DFT results

| crystal | symmetry | system | method | remark | result |
|---|---|---|---|---|---|
| intermediate in the aqueous cleavage of the Ga-O bond of Ga(OH)2(H2O)-OSn(OH)3 (a cluster model of an oxide of In, Ga, Zn or Sn, such as IGZO or ITO) by HCl | - | 3 further explicit waters, etchant at 1 mol/L, its parts already together, a path on which the metal first binds the new group; at this point: with the bond whole and a new group other than water on the metal | ωB97M-V/SMD//B3LYP-D4 | - | Wiberg bond index of the Ga–O bond to the leaving group 0.49; net atomic charge of the gallium centre from intrinsic atomic orbitals 1.23 e; IAO-derived partial atomic charge on the O being displaced -0.84 e; WBI(Ga–Cl, new bond) 0.88 |
| the reaction CH3C* → CH3* + C* on Si-terminated C49-TiSi2(021) (axes a < c < b) | - | - | r2SCAN+rVV10//rev-vdW-DF2 | not checked against measurements | reaction energy with each species adsorbed separately -0.49 eV |
| pseudomorphic Re/Pt(110) | - | - | RPBE | the same calculation in r2SCAN+rVV10 missed its lab check on wetting; the program warned about an electronic state | film growth energy per atom for monolayer 2, referenced to the relaxed bulk metal 0.02 eV; film growth energy per atom for monolayer 3, referenced to the relaxed bulk metal -0.24 eV |
| triclinic ordered GeSe0.75S0.25 | P-1 | substitutional B on the S site, ordered alloy | r2SCAN+rVV10 with HSE06 band edges | such peaks were too low in GaN | PL band maximum ħω_max for radiative capture of a CBM electron in charge state -1 0.56 eV |
| the reaction CH2N* → CH2* + N* on Si-terminated hexagonal MoSi2(10-11) | - | - | optB88-vdW//rev-vdW-DF2 | the same calculation in rev-vdW-DF2 missed its lab check | E_TS − E_IS, with the adsorbed reactant as initial state 0.96 eV |
| amorphous Ga-Zn mixed oxide with a molar Ga-to-Zn ratio of 1:5 | - | Zn atom (bonded to 3 O; to 4 O without the defect; 1.70 Å from the defect) at an O vacancy (charge 0; the missing O was bonded to 4 Zn; nearest metals Zn at 1.6 Å, Zn at 1.7 Å, Zn at 1.7 Å, Zn at 1.9 Å and Zn at 3.7 Å) | r²SCAN | such values missed their lab check; a learned potential made the glass; the sign means little, as η is near 1 | electric quadrupole interaction constant C_Q(⁶⁷Zn) 15.7 MHz; EFG asymmetry parameter η 0.96 |
| W in place of one Co atom in the top plane of the Co/Si-terminated CoSi2(110) surface | - | - | rev-vdW-DF2 | this method missed its lab check on pure metals; reference state: metastable, as the impurity lies lower away from the site | segregation energy E_seg with respect to the same type of site at a depth of 3.8 Å (negative if this site is favoured) -0.73 eV |
| clean Si(001)-2×1 | - | reaction H2O(g) → OH* + H* (dissociative adsorption) at the two atoms of one dimer (bare Ge and bare Ge), 2.36 nm² cell | transition-state theory on HSE06-D3(BJ)//r2SCAN+rVV10 | r2SCAN+rVV10 missed its lab check on barriers | log10 of the gas-surface reaction rate in s⁻¹ per free site at a reactant gas pressure of 1 Torr and 400 °C 0.0; log10 of the gas-surface reaction rate in s⁻¹ per free site at a reactant gas pressure of 1 Torr and 600 °C 0.6; log10 of the gas-surface reaction rate in s⁻¹ per free site at a reactant gas pressure of 1 Torr and 800 °C 1.0; log10 of the gas-surface reaction rate in s⁻¹ per free site at a reactant gas pressure of 1 Torr and 1000 °C 1.3 |
| bare (110) face of molybdenum | - | reaction Mo(NtBu)2(NMe2)2 → Mo(NtBu)(NMe2)2* + NtBu* (Mo(NtBu)2(NMe2)2 = bis(tert-butylimido)bis(dimethylamido)molybdenum) at a full inhibitor layer of bis(dimethylamino)dimethylsilane (bound by SiMe2(NMe2)2 → SiC6H17N2* + ½ H2; 2.0 per nm²), less one molecule per cell,, supercell area 1.54 nm², p_gas = 10 Pa | transition-state theory on optB88-vdW//r2SCAN+rVV10 | not checked against measurements; an unconfirmed saddle; the inhibitors move aside, over an unknown barrier; the product can fall back, so it assumes a further step that takes 1 s; with estimated vibrations | common logarithm of the net per-site reaction rate in s⁻¹ at 150 °C, competition from other reactions ignored 3.9; common logarithm of the net per-site reaction rate in s⁻¹ at 250 °C, competition from other reactions ignored -0.1; common logarithm of the net per-site reaction rate in s⁻¹ at 350 °C, competition from other reactions ignored -3.2 |
| W(110) (clean surface) | - | ordered monolayer of the carboxylic acid C9H18O2 (R-COOH → RCOO* + ½ H2, R = octyl), 3.54 molecules/nm², 1 per cell | optB88-vdW on rev-vdW-DF2 geometries | not checked against measurements; noisy by about 0.05 eV | Φ_bare 5.06 eV |
| 8-formula-unit BaTiO3 perovskite supercell with 2 Zr substituted for Ti | - | one quasi-random cell, stress-free, space group Cm, pseudocubic axes a ≤ b ≤ c, single domain at 0 K and fixed strain | r2SCAN+rVV10 with PBEsol's Born charges and ε∞ | this method missed its lab check; the cell is polar, so this may be a frozen ferroelectric's response | b-axis large-signal dielectric constant κ for a ±1 MV/cm field swing 47.9; polarization change ΔP along b under a field of 1 MV/cm applied in the stiffer sense 3.77 μC cm⁻²; energy-storage density W at E = 1 MV/cm (E ∥ b, stiffer polarity) 1.84 J/cm³; induced polarization along b at 1 MV/cm for the field polarity with the larger response 4.54 μC cm⁻²; charged energy density for a b-axis field of 1 MV/cm with the dielectrically softer polarity 2.37 J/cm³ |
| monoclinic (P21/c) HfO2 with Zr on 50% of the cation sites, with the dopants filling adjacent cation planes in turn, normal to the polar phase's b axis | - | stress-free, Hf16Zr16O64 cell | r²SCAN | - | calculated electronic band gap (counting any defect levels) 4.33 eV |
| reaction Ta((CH3)3CN)(N(CH3)2)2(NH2)* → Ta((CH3)3CN)(HN(CH3)2)(N(CH3)2)(NH)* on N-terminated ε-TaN(10-11) | - | - | RPBE//rev-vdW-DF2 | - | E_TS − E_IS, with the adsorbed reactant as initial state 0.41 eV |
| low-temperature triclinic IrTe2 | - | r2SCAN-relaxed structure, a < b < c | HSE | without dispersion, so weakly bound layers or chains may lie too far apart | constant-mean-free-path ρλ (harmonic mean over the three principal axes) 29.1 ×10⁻¹⁶ Ω m² |
| bare (0001) face of ruthenium | - | reaction [C5H6O2]H* + Ru(EtCp)(dmpd) → [C5H6O2]Ru(EtCp)* + Hdmpd (Ru(EtCp)(dmpd) = (2,4-dimethylpentadienyl)(ethylcyclopentadienyl)ruthenium) at a full inhibitor layer of acetylacetone (enol) (bound by Hacac → C5H7O2* + ½ H2; 2.5 per nm²), 1.57 nm² surface unit cell | r2SCAN+rVV10 | not checked against measurements; the top may be a constrained point on the way into the layer | transition-state energy relative to the separated reactants 1.22 eV |
| the reactant complex of the gas-phase ligand exchange CuCl + Al(N(CH3)2)3 → Cu(N(CH3)2) + Al(N(CH3)2)2Cl | - | singlet | ωB97X-D3(BJ) | - | interatomic distance R(Cu-Cl) for the bond cleaved during the reaction 2.09 Å; Mayer bond order for the copper–chlorine bond that undergoes cleavage in the reaction 0.99; interatomic distance R(Al-N) for the bond cleaved during the reaction 1.86 Å; Mayer bond order for the aluminum–nitrogen bond that undergoes cleavage in the reaction 0.76; r_Cu–N (bond formed during the reaction) 1.95 Å; Mayer bond order for the copper–nitrogen bond established in the course of the reaction 0.55 |
| monoclinic Ga2O3 | - | O vacancy adjacent to substitutional C on the O site, charge +1, spin 1/2, on the O site with 3 Ga at a mean 1.91 Å and the O site with 4 Ga at a mean 2.01 Å, about Cs symmetry, nucleus: Ga with 4 O at 1.84 to 1.88 Å, 3.17 Å from the atom with the most spin | HSE | this charge is never the stable one | nuclear quadrupole coupling constant (NQCC) of gallium-69 20.0 MHz; EFG asymmetry parameter η 0.04; net spin within the atom's Voronoi cell 0.003 electrons; s-orbital spin population in the atom's PAW sphere -0.001 electrons; net p-electron spin within the atom's projector augmented-wave sphere -0.001 electrons |
| wurtzite AlN co-doped with Mg (16.7% of cation sites) and Ta (8.33% of cation sites) | - | (0001)-oriented film at +2% biaxial strain, single Al36Mg8Ta4N48 special quasirandom structure | GGA-PBEsol | not checked against measurements | lattice parameter a 3.252 Å; c-axis lattice parameter 4.936 Å |
| amorphous In-Ga mixed oxide with a molar In-to-Ga ratio of 1:1 | - | O atom (bonded to 4 In; 2.85 Å from the defect) at an O vacancy (charge 0; the missing O was bonded to 1 In and 2 Ga; nearest metals Ga at 1.6 Å, In at 1.6 Å, Ga at 2.7 Å, Ga at 3.0 Å and In at 3.2 Å) | r²SCAN | not checked against measurements; a learned potential made the glass; with the core hole its sign may differ | O 1s binding energy shift without final-state effects, relative to the O average in the defect-free film 0.18 eV; O 1s BE shift (initial state only, same atom, defective minus pristine) -0.17 eV |
| reaction Rh(C2H4)2(Cp)* → Rh(C2H4)(Cp)* + C2H4* on Rh(111) precovered with 1.3 (Cp) per nm² | - | 1.57 nm² surface supercell | harmonic transition-state theory on optB88-vdW//rev-vdW-DF2 | the same calculation in rev-vdW-DF2 missed its lab check on clean surfaces' barriers; may be too fast, as any rise to the separated fragments isn't counted | log10 of the forward rate constant in s⁻¹ at 200 °C 5.2; log10 of the forward rate constant in s⁻¹ at 300 °C 7.0; log10 of the forward rate constant in s⁻¹ at 400 °C 8.2 |
| gaseous Mo(CO)5(OH2) | - | name: aquapentacarbonylmolybdenum | binary-encounter-Bethe (BEB) theory on Hartree-Fock orbitals with an ωB97M-V threshold | not checked against measurements; its ionization threshold is unsure; Hartree-Fock's electronic state may differ from DFT's | maximum total ionisation cross section by electron impact 20.9 Å²; peak position of the electron-impact ionization cross section 89 eV |
| gaseous CF3C≡CF | - | name: tetrafluoropropyne | ωB97M-V//ωB97X-D3(BJ) | - | proportion of C 2p character in the vertically ionised molecular orbital 77 %; proportion of F 2p character in the vertically ionised molecular orbital 17 %; weight of the vertical-ionisation hole orbital outside the span of the occupied free-atom shells 6 %; √⟨r²⟩ of the orbital emptied upon vertical ionization 1.4 Å |
| Pd adatom on a free-standing 1T-PtS2 monolayer with a nearest-neighbour S divacancy across the layer, one vacancy in the top and one in the bottom face | - | adatom at its binding site | r2SCAN+rVV10 | this method missed its lab check | distance of the atom from the monolayer mid-plane 1.56 Å |
| gas-phase reaction IrH(PF3)4 → Ir(PF3)4 + H | - | - | PBE0-D3(BJ) | not checked against measurements | bond dissociation energy at 298 K (as an enthalpy) 338.4 kJ/mol; molar reaction entropy Δ_rS_m at 298 K and 1 bar 146 J/(mol K) |